Simulation summary

IrSnS<sub>4</sub> in P2/m was studied in r2SCAN+D3(BJ), where its a-axis lattice constant equals 5.033 Å, its b-axis length equals 3.619 Å, its lattice parameter c equals 6.332 Å, its D<sub>calc</sub> equals 6.322 g/cc, its mean NN distance equals 2.398 Å and its conventional unit-cell parameter β equals 90.38 °.
TaVAl<sub>6</sub> in Cmmm (+1% isotropic strain within the (010) plane) was studied in r2SCAN, where its a-axis lattice constant equals 5.418 Å, its b-axis length equals 16.03 Å, its lattice parameter c equals 8.464 Å, its D<sub>calc</sub> equals 5.335 g/cc, its mean NN distance equals 2.663 Å and its minimum distance from V to its nearest neighbors equals 2.621 Å.